Computed values

orthorhombic AgYBaTe2Se in Cmcm; r2SCAN+rVV10; root mean square displacement (RMSD) of Y along the crystallographic a axis at 298 K 0.092 angstrom; RMS atomic displacement (Y, b axis, 298 K) 0.101 angstrom; u_rms of Y along c at 298 K 0.099 angstrom; root mean square displacement (RMSD) of Te along the crystallographic a axis at 298 K 0.100 angstrom; RMS atomic displacement (Te, b axis, 298 K) 0.098 angstrom; u_rms of Te along c at 298 K 0.100 angstrom
orthorhombic intermetallic LaAg2 in Imma; DFT (r2SCAN); root mean square displacement (RMSD) of La along the crystallographic a axis at 298 K 0.125 angstrom; RMS atomic displacement (La, b axis, 298 K) 0.112 angstrom; u_rms of La along c at 298 K 0.121 angstrom; root mean square displacement (RMSD) of Ag along the crystallographic a axis at 298 K 0.111 angstrom; RMS atomic displacement (Ag, b axis, 298 K) 0.144 angstrom; u_rms of Ag along c at 298 K 0.114 angstrom